rev-vdW-DF2 predicts that the band of the rock of CH2 bonded to C and N (mixed with the rock of CH3 bonded to C; one mode per cell) at the reacting site after the step Si-H* + Hf(NEtMe)4 → Si-NEtMe* + HfH(NEtMe)3 on Si(100)-(2×1)-H phase with all dimers doubly occupied as H–Si–Si–H (cell area 1.2 nm²) (remark: the product may have lower forms) has a harmonic wavenumber of 776 1/cm.
rev-vdW-DF2 predicts that the band of the torsion of OH bonded to Si (one mode per cell) at the reacting site after the step O-H* + Mo(NtBu)2(NMe2)2 → O-Mo(NtBu)2(NMe2)* + HNMe2 on Q³ α-cristobalite SiO2(101) surface (4.9 SiOH nm⁻²) (cell area 1.6 nm²) (remark: such values missed their lab check in r2SCAN+rVV10; the product may have lower forms) has a harmonic wavenumber of 845 1/cm.